Formula  Space group  Case  Theory  Remark  Result
Y4ScS7  Cm  -  r2SCAN  -  interband contribution to ε_2 at 0.5 eV 2.4; interband contribution to ε_2 at 0.75 eV 3.6; interband contribution to ε_2 at 1 eV 4.7; interband contribution to ε_2 at 1.25 eV 3.7; interband contribution to ε_2 at 1.5 eV 2.2; interband contribution to ε_2 at 2 eV 0.75
NaPrW2O8  C2/m  -  HSE06  4f levels left out  calculated minimum direct band gap 5.21 eV; calculated energy gap including spin-orbit interaction 5.15 eV; calculated direct band gap with SOC 5.15 eV
K3Pm2TbSe6  C2/m  -  HSE06  4f levels left out  calculated minimum direct band gap 3.12 eV
NbV3(PO4)6  P1  -  r2SCAN+U  -  O 2p orbital occupancy per atom 5.0; centroid of the occupied O 2p PDOS (E_VBM = 0) -4.05 eV
Sn2O(C4O4)·H2O  C2/m  119Sn Mössbauer spectrum  r2SCAN+rVV10  -  ⟨δ⟩ relative to CaSnO3 or SnO2 3.37 mm/s
NiCo4S8  F-43m  -  r2SCAN  -  largest sphere-integrated spin magnetisation 0.52 μ_B
Fr2RbBiCl6  P21/c  -  r2SCAN+rVV10  -  ΔE_hull 13 meV atom⁻¹; density 4.28 g/cm3; SOC-corrected formation energy -1.875 eV/atom
Mg3Cu7Si4  C2/m  -  r2SCAN  -  DOS(E_F) 0.26 per eV per atom
NaPaCl6  R-3  -  r2SCAN+rVV10 shifted to the HSE06 gap  -  static refractive index n(0) 1.80; electronic part of the relative permittivity (ε_el) 3.25; refractive index n (λ = 589 nm) 1.85; static electronic birefringence 0.000; birefringence Δn at 589 nm 0.001; reciprocal dispersive power 25
CsGa2H3P2O10  P21/c  -  r2SCAN  -  calculated minimum direct band gap 5.33 eV
MoPt  Pmma  -  r2SCAN  -  DOS(E_F) 0.69 per eV per atom
Ca2CrRuO6  C2/m  -  r2SCAN+U  -  bulk elastic modulus 185 GPa
Ca3Mg4Rh4  Immm  -  r2SCAN  -  formation energy -0.33 eV/atom
V3Cr2Ru  P4/mmm  -  r2SCAN  -  optical dielectric constant (real part, 633 nm) 18; imaginary permittivity ε″ at 633 nm 40
CaSnTe2  P4/mmm  -  r2SCAN+rVV10  -  conduction-band density-of-states effective mass 0.44 m_0; effective density of states in the conduction band at 300 K 7.4e+18 per cm³; gap to the next-higher conduction band 0.00 eV; effective hole mass 0.058 m_0; hole density-of-states effective mass 0.087 m_0; effective density of states in the valence band at 300 K 6.4e+17 per cm³
BaIr2Al9  P6/mmm  -  r2SCAN  -  cell volume per atom 19.4 Å³ per atom